{"formula": "Si in place of one Mo atom 1.1 Å below the Si-terminated tetragonal MoSi2(112) surface", "case": "relaxed Si position: off-site", "xc": "r²SCAN+rVV10 on rescaled rev-vdW-DF2 geometries", "remark": "the same calculation in rev-vdW-DF2 missed its lab check on pure metals; a host atom moved far off its site", "formation energy of substitutional Si on the Mo site (referenced to the elemental solids) [eV]": 3.54, "impurity segregation energy, E(this site) − E(same site type 5.0 Å deep) [eV]": -1.09}
{"formula": "Si/Ti-terminated (210) face of TiSi with one arsenic atom substituted at a top-layer silicon site", "case": "axes b < c < a", "xc": "rev-vdW-DF2", "remark": "this method missed its lab check on pure metals", "As-on-Si defect formation energy E_f (chemical potentials: gas-phase AsH3 − 3/2 H2 for As, elemental solid for Si) [eV]": -1.81, "impurity segregation energy, E(this site) − E(same site type 5.0 Å deep) [eV]": -1.23}
{"formula": "Al/Ni-terminated NiAl(110) with one Ni atom 2.1 Å below the surface replaced by O", "case": "relaxed O position: off-site", "xc": "BEEF-vdW on rescaled rev-vdW-DF2 geometries", "remark": "the same calculation in rev-vdW-DF2 missed its lab check on pure metals; metastable, as the impurity lies lower away from the site", "ΔE_subst with H2O(g) → O + H2(g) as the O source and ferromagnetic Ni(s) as the Ni sink [eV]": 1.41, "impurity segregation energy, E(this site) − E(same site type 4.2 Å deep) [eV]": -0.07}
{"formula": "NiSi(010) slab with one Al atom substituted at the Ni site 5.0 Å below its Ni/Si-terminated surface", "case": "indices refer to a cell with b < a < c", "xc": "rev-vdW-DF2", "remark": "this method missed its lab check on pure metals", "substitution energy of Al for Ni relative to solid Al and ferromagnetic bulk Ni [eV]": 1.98}
{"formula": "Pt in place of one Si atom 4.2 Å below the Ru/Si-terminated CsCl-type RuSi(110) surface", "xc": "r²SCAN+rVV10 on rescaled rev-vdW-DF2 geometries", "remark": "the same calculation in rev-vdW-DF2 missed its lab check on pure metals", "formation energy of substitutional Pt on the Si site (referenced to the elemental solids) [eV]": 2.77}
{"formula": "B in place of one Ni atom 1.7 Å below the ferromagnetic Ni(100) surface", "xc": "r²SCAN+rVV10 on rescaled rev-vdW-DF2 geometries", "remark": "the same calculation in rev-vdW-DF2 missed its lab check on pure metals", "B_Ni defect formation energy with chemical potentials from gas-phase BH3 minus 3/2 H2 for B and the ferromagnetic elemental solid for Ni [eV]": -0.52, "impurity segregation energy, E(this site) − E(same site type 5.2 Å deep) [eV]": -0.24}
{"formula": "Mg in place of one Si atom 2.7 Å below the Si-terminated IrSi(011) surface", "case": "axes b < a < c", "xc": "BEEF-vdW on rescaled rev-vdW-DF2 geometries", "remark": "the same calculation in rev-vdW-DF2 missed its lab check on pure metals", "formation energy of substitutional Mg on the Si site (referenced to the elemental solids) [eV]": 1.17}
{"formula": "H substituting for one Al atom in the outermost atomic layer of Al-terminated θ-CuAl2(001)", "case": "H sits at the side of the vacancy, whose formation is included", "xc": "BEEF-vdW on rescaled rev-vdW-DF2 geometries", "remark": "the same calculation in rev-vdW-DF2 missed its lab check on pure metals; metastable, as the impurity lies lower away from the site", "substitution energy (H taken from gaseous ½ H2, Al returned to solid Al) [eV]": 0.38, "impurity segregation energy, E(this site) − E(same site type 4.7 Å deep) [eV]": -1.09}
{"formula": "O in place of one Pd atom 3.9 Å below the Pd(100) surface", "case": "O relaxes off the site", "xc": "RPBE on rescaled rev-vdW-DF2 geometries", "remark": "the same calculation in rev-vdW-DF2 missed its lab check on pure metals", "E_f(O_Pd) referenced to H2O(g) − H2(g) and solid Pd [eV]": 3.50}
{"formula": "one Mg-for-Si substitution 0.4 Å deep in NbSi2(10-12) with Si termination", "xc": "rev-vdW-DF2", "remark": "this method missed its lab check on pure metals", "formation energy of substitutional Mg on the Si site (referenced to the elemental solids) [eV]": 0.49, "impurity segregation energy, E(this site) − E(same site type 4.1 Å deep) [eV]": -1.09}
{"formula": "Cl_Si in the surface plane of C54-TiSi2(111) (Si termination)", "case": "Cl relaxes to an off-site position, axes chosen so that a < b < c", "xc": "RPBE on rescaled rev-vdW-DF2 geometries", "remark": "the same calculation in rev-vdW-DF2 missed its lab check on pure metals; the clean surface is partly reconstructed", "formation energy of substitutional Cl on the Si site relative to HCl(g) − 1/2 H2(g) and Si(s) [eV]": -0.62, "impurity segregation energy, E(this site) − E(same site type 4.4 Å deep) [eV]": -3.30}
{"formula": "As in place of one Si atom 4.2 Å below the Si-terminated MnP-type RhSi(011) surface", "case": "axes b < a < c", "xc": "RPBE on rescaled rev-vdW-DF2 geometries", "remark": "the same calculation in rev-vdW-DF2 missed its lab check on pure metals", "As-on-Si defect formation energy E_f (chemical potentials: gas-phase AsH3 − 3/2 H2 for As, elemental solid for Si) [eV]": 0.40}